First-principles data

Li3Al2 (R-3m), +2% biaxial strain in the (0001) plane; SCAN; electronic density of states near the Fermi level (within about 0.2 eV) 0.191 states/eV per atom
ScSbSeTe2 (R3m), -3% biaxial strain in the (0001) plane; vdW-DF-cx (remark: doubtful); electronic density of states near the Fermi level (within about 0.2 eV) 0.040 states/eV per atom
TiW2 (Fmmm, #69); PBE; electronic density of states near the Fermi level (within about 0.2 eV) 1.006 states/eV per atom; ⟨vF⟩ 4.441 10⁵ m/s
CaMn2As2 (P-3m1, #164), +2% biaxial strain in the (0001) plane; PBEsol (remark: doubtful); electronic density of states near the Fermi level (within about 0.2 eV) 0.210 states/eV per atom
MgCuPCl (Pmm2, #25); PBEsol; electronic density of states near the Fermi level (within about 0.2 eV) 0.240 states/eV per atom; ⟨vF⟩ 4.704 10⁵ m/s
HfTi3 (P4/mmm), +2.25% shear strain between [110] and [001]; AM05; electronic density of states near the Fermi level (within about 0.2 eV) 1.698 states/eV per atom; energy relative to the unstrained structure 1.732 meV per atom; shear stress component 1.367 GPa
VMoSeTe3, sheet; WC; electronic density of states near the Fermi level (within about 0.2 eV) 0.446 states/eV per atom; spin polarization P close to the Fermi level -38.77 %; highest spin magnetic moment among all atomic sites 1.035 μ_B
rock-salt hafnium monocarbide; MS2; electronic density of states near the Fermi level (within about 0.2 eV) 0.132 states/eV per atom
Ga2NAs (P3m1), +1% uniaxial strain along [11-20]; PBE; electronic density of states near the Fermi level (within about 0.2 eV) 0.139 states/eV per atom; energy relative to the unstrained structure 0.612 meV per atom; uniaxial stress (tension positive) 1.051 GPa
Sr2Hg4TlIn (R-3m, #166); PBE; electronic density of states near the Fermi level (within about 0.2 eV) 0.482 states/eV per atom
zirconium mononitride (ZrN) (P6_3/mmc, #194), +1% uniaxial strain along [0001]; PBEsol; electronic density of states near the Fermi level (within about 0.2 eV) 0.278 states/eV per atom
Pd3Cu3Sn2 (Pmm2, #25); PBE; electronic density of states near the Fermi level (within about 0.2 eV) 0.382 states/eV per atom
yuanjiangite (AuSn), +1% uniaxial strain along [11-20]; LAK; electronic density of states near the Fermi level (within about 0.2 eV) 0.335 states/eV per atom; ⟨vF⟩ 11.54 10⁵ m/s; energy relative to the unstrained structure 0.247 meV per atom; uniaxial stress (tension positive) 0.306 GPa
A15 Ta3Ge (Pm-3n, #223); PBEsol; electronic density of states near the Fermi level (within about 0.2 eV) 1.089 states/eV per atom
CrGeSeTe (R3m, #160); PBE; electronic density of states near the Fermi level (within about 0.2 eV) 0.379 states/eV per atom; ⟨vF⟩ 6.193 10⁵ m/s; spin polarization P close to the Fermi level 99.57 %; highest spin magnetic moment among all atomic sites 4.213 μ_B
Ag5CuSn2 (Pmm2, #25), -3% biaxial strain in the (010) plane; vdW-DF-cx; electronic density of states near the Fermi level (within about 0.2 eV) 0.263 states/eV per atom; ⟨σ∥⟩ (tension positive) -3.343 GPa
CrVS4 (Cmmm), on the lattice of CrMnS4; PBE; electronic density of states near the Fermi level (within about 0.2 eV) 0.597 states/eV per atom; spin polarization P close to the Fermi level 82.90 %; highest spin magnetic moment among all atomic sites 2.346 μ_B
V2CGe MAX phase, on the lattice of Cr2CGe; rVV10; electronic density of states near the Fermi level (within about 0.2 eV) 0.618 states/eV per atom
Ta5C3Si2 (C2/m, #12), at 3 GPa; optB88-vdW; electronic density of states near the Fermi level (within about 0.2 eV) 0.380 states/eV per atom
PdTaNbSe6 (Cm, #8), +0.75% biaxial strain in the (001) plane; LDA; electronic density of states near the Fermi level (within about 0.2 eV) 0.168 states/eV per atom
cubic tantalum mononitride; PBE (remark: doubtful); electronic density of states near the Fermi level (within about 0.2 eV) 0.381 states/eV per atom
AuCuPb4Sn4 (C2, #5); rSCAN; electronic density of states near the Fermi level (within about 0.2 eV) 0.448 states/eV per atom
D022 vanadium trialuminide, +2.4% biaxial strain in the (001) plane; r²SCAN+rVV10; electronic density of states near the Fermi level (within about 0.2 eV) 0.224 states/eV per atom; ⟨vF⟩ 1.964 10⁵ m/s; energy relative to the unstrained structure 15.87 meV per atom; ⟨σ∥⟩ (tension positive) 7.056 GPa
TaReS3Te (P3m1, #156); LDA (VWN); electronic density of states near the Fermi level (within about 0.2 eV) 0.960 states/eV per atom